{"formula": "CH₄ on clean GaN(10-10)", "case": "adsorbed as the whole molecule, 1.01 per square nanometre", "xc": "r²SCAN+rVV10", "shortest nonbonded distance from adsorbate C to surface Ga [Å]": 2.81, "largest change in C-H bond length on adsorption [Å]": 0.010}